Cu4As7TeO24 in C2 / DFT (r2SCAN) / shear modulus: 43 GPa / Young's modulus: 117 GPa
BaAc2O4 in R-3m / DFT (r2SCAN) / magnetic moment: 0.00 μB/atom
Mn2FeGaAl2 in Amm2 / DFT (r2SCAN) / formation energy: -0.27 eV/atom
Nd5B4C4Se2S3 in Cmce / r²SCAN+rVV10 (remark: 4f moments left out) / magnetic moment: 0.00 μB/atom
Mg3(AsO4)2 in Cmce / hybrid DFT (HSE06) / formation energy: -2.10 eV/atom [experiment: Mg3(AsO4)2 (phase not stated): formation enthalpy = -712.6 kcal/mol, or -2.377 eV/atom (single crystal)]
(0 0 1) KNb2O5 surface in Pnma / DFT (r2SCAN) / ionization potential: 2.39 eV
Cs12Ag5Bi6InBr36 in C2/m / HSEsol / volume: 35.7 Å³/atom
Ca3Ni2O6 in R-3c / r²SCAN+U+rVV10 / density: 4.54 g/cm³ / energy above competing phases: -18 meV/atom
TbTiSi in P4/nmm / DFT (r2SCAN) (remark: 4f moments left out) / magnetic moment: 0.15 μB/atom
Pt3Ge in I4/mcm / DFT (r2SCAN) / formation energy: -0.31 eV/atom
Mg2In3As3Te2 in Imm2 / r²SCAN+rVV10 / shear modulus: 21 GPa / Young's modulus: 54 GPa
YPd5Hg2 in I4/mmm / DFT (r2SCAN) / formation energy: -0.52 eV/atom